{"formula": "B2 PdCu", "sg": "Pm-3m", "xc": "DFT-r2SCAN", "bulk modulus [GPa]": 174}